First-principles data

DFT (r2SCAN) predicts that an O atom (bonded to 2 In and 1 Ga; 3.87 Å from the defect) at an O vacancy (charge +2; the missing O was bonded to 2 In and 2 Zn; nearest metals In at 2.4 Å, Zn at 2.4 Å, Zn at 2.5 Å, In at 2.7 Å and Ga at 3.4 Å) in InGaZnO₄ in a low-density amorphous state at 5.24 g/cm³ (remark: such values missed their lab check; a learned potential made the glass) has a nuclear quadrupole coupling constant C_Q of ¹⁷O of 3.00 MHz and an electric-field-gradient (EFG) asymmetry η of 0.36.